First-principles data

Ba2Sr3In5Sn [P-6m2] by r2SCAN meta-GGA => K<sub>0</sub> 32 GPa